Simulation summary

With LAK on r2SCAN geometries, we obtain for an O atom (bonded to 1 In, 1 Ga and 2 Zn; to 2 In and 1 Ga without the defect; 3.56 Å from the defect) at an O vacancy holding one H (charge -1; as H on metal; the missing O was bonded to 1 In and 3 Zn; nearest metals Zn at 1.7 Å, Zn at 1.9 Å, Zn at 2.6 Å, In at 3.1 Å and Ga at 3.3 Å) in amorphous InGaZnO4 (remark: such values missed their lab check; a learned potential made the glass; metals trap two of the electrons, and in HSE06 such forms are almost never as stable as charge +1) a quadrupole coupling C_Q of ¹⁷O of -2.39 MHz.
With DFT (PBEsol), we obtain for the anatase phase of GeO2 (stress-free, space group I41/amd, the ideal anatase cell's axes a ≤ b, single domain at 0 K and fixed strain) (remark: the same calculation in r2SCAN+rVV10 missed its lab check) a permittivity between fields of ±1 MV/cm (along b) of 13.7, a polarization induced by 1 MV/cm (along b) of 1.13 μC/cm² and an energy density stored at 1 MV/cm (along b) of 0.56 J/cm³.
Calculations on a free pair of neutral strontium and indium atoms (vs. E_cm, classical scattering on the repulsive part of V(r), lowest state found) with scalar-relativistic Hartree-Fock (remark: not checked against measurements) yield a momentum-transfer cross section (at 100 eV) of 5.37 Å², a momentum-transfer cross section (at 300 eV) of 3.26 Å², a momentum-transfer cross section (at 1000 eV) of 1.82 Å² and a momentum-transfer cross section (at 3000 eV) of 0.956 Å².
With DD-PBE0 on HSE06 geometries, we obtain for the complex formed by C substituting for N and a N-site vacancy (C_N–V_N) in 2H-aluminium nitride (charge -1, spin 1/2, about Cs symmetry, nucleus: Al with 3 N at 1.89 to 1.91 Å, 3.07 Å from the atom with the most spin) a quadrupole coupling eQVzz/h of ²⁷Al of 5.61 MHz and a net spin on the atom (in its Voronoi cell) of 0.159 electrons.
Calculations on interstitial H in amorphous In-Ga-Zn oxide (In:Ga:Zn = 3:1:1) (168-atom sample no. 3, Fermi level at the conduction band minimum, against ½H2) with DD-PBE0 (remark: a learned potential made the glass; not checked against measurements) yield a formation energy at the most stable site (charge +1) of -1.02 eV and a formation energy at the most stable site (charge -1, counting only the hydride at -1) of 0.85 eV.
Calculations on a S substitutional (S_Si) in elemental silicon-I (defect charge +2, carrier-phonon scattering not included) with r2SCAN + T-matrix and Boltzmann transport (remark: this method missed its lab check on dopants that give free carriers) yield a lattice thermal conductivity at 300 K (1e17 defects/cm³) of 165 W/(m K), a lattice thermal conductivity at 300 K (1e18 defects/cm³) of 164 W/(m K), a lattice thermal conductivity at 300 K (1e19 defects/cm³) of 158 W/(m K), a lattice thermal conductivity at 300 K (1e20 defects/cm³) of 124 W/(m K) and a lattice thermal conductivity at 300 K (1e21 defects/cm³) of 65.5 W/(m K).
With r2SCAN+rVV10, we obtain for the etch step (*O)3SiF + HF(g) + HF(g) → (*O)2SiF2 + *OH + HF(g) (HF breaking the Si-O back bond, with a second HF as the proton's relay) on amorphous SiO2 with 4.1 OH per nm² (at a site where one Si atom starts bonded to F at 1.59, O at 1.60, O at 1.62, O at 1.63 Å, 1.45 nm² cell) (remark: one patch of a glass that a learned potential made; one site of one small amorphous model; the reference surface relaxed to a lower form; the surface is metastable, as it has a lower form) a lower bound on the transition state's imaginary frequency of 695 cm-1.
With transition-state theory on optB88-vdW//r2SCAN+rVV10, we obtain for the reaction Hf(NMe2)4 → C8H23HfN4* + H* (by C-H scission; Hf(NMe2)4 = tetrakis(dimethylamido)hafnium) at a full inhibitor layer of butanoic acid (bound by nPrCOOH → C4H7O* + O* + ½ H2; 4.0 per nm²) on bare W(110) surface (1.48 nm² supercell, gas pressure 10 Pa) (remark: not checked against measurements; a product has no bond to the surface, and might desorb; an unconfirmed saddle; assumes that the H is carried off; with estimated vibrations) a log10 of the net rate per site in s⁻¹, ignoring competing reactions (150 °C) of -1.5, a log10 of the net rate per site in s⁻¹, ignoring competing reactions (250 °C) of -2.5 and a log10 of the net rate per site in s⁻¹, ignoring competing reactions (350 °C) of -3.2.
Calculations on the reaction Hf(NMe2)4 → HfC8H24N4(H)* (in which the surface's O-H bond parts, with what it took from the surface in brackets; Hf(NMe2)4 = tetrakis(dimethylamido)hafnium) at a full inhibitor layer of pivalic acid (bound by tBuCOOH + OH* → C5H9O2* + H2O; 3.3 per nm²) on amorphous HfO2 with 6.7 OH per nm² (1.19 nm² cell, gas at 10 Pa) with transition-state theory on optB88-vdW//r2SCAN+rVV10 (remark: not checked against measurements; a product has no bond to the surface, and might desorb; an unconfirmed saddle; one patch of a glass that a learned potential made; the product can fall back, so it assumes a further step that takes 1 s; with estimated vibrations) yield a log10 of the net rate per site in s⁻¹, ignoring competing reactions (150 °C) of -25.6, a log10 of the net rate per site in s⁻¹, ignoring competing reactions (250 °C) of -24.7 and a log10 of the net rate per site in s⁻¹, ignoring competing reactions (350 °C) of -24.0.
Calculations on an ordered monolayer of the carboxylic acid C19H38O2 (R-COOH → RCOO* + ½ H2, R = octadecyl) on pristine Ag(111) with r2SCAN+rVV10 on rev-vdW-DF2 geometries (remark: this kind of calculation missed its lab check) yield a packing density with the lowest energy per molecule (out of 3.97, 4.63 and 5.56) of 5.56 molecules/nm².
With r2SCAN+rVV10 with HSE06 band edges + a hydrogenic model with r2SCAN's band mass, we obtain for Cd substituting for In (Cd_In) in zinc-blende indium monophosphide (growth conditions chosen to minimise the dopant's formation energy, chemical potentials of -0.04 eV (Cd) and -0.47 eV (In) referenced to the elements) (remark: not checked against measurements) a formation energy with Fermi level at valence band top (charge 0) of 1.08 eV.
With transition-state theory on RPBE//r2SCAN+rVV10, we obtain for the reaction PH3(g) → PH2* + H* (dissociative adsorption) at the two atoms of one dimer (bare Si and bare Si) on clean Si(001)-2x1, one P in the nearest non-bonded like site of the top layer (lateral cell area of 2.36 nm²) (remark: r2SCAN+rVV10 missed its lab check on barriers; the adsorbed state is at another site) a log10 of the rate constant of crossing the barrier in s⁻¹ (from the adsorbed state, 400 °C) of 7.9, a log10 of the rate constant of crossing the barrier in s⁻¹ (from the adsorbed state, 600 °C) of 8.9, a log10 of the rate constant of crossing the barrier in s⁻¹ (from the adsorbed state, 800 °C) of 9.6 and a log10 of the rate constant of crossing the barrier in s⁻¹ (from the adsorbed state, 1000 °C) of 10.1.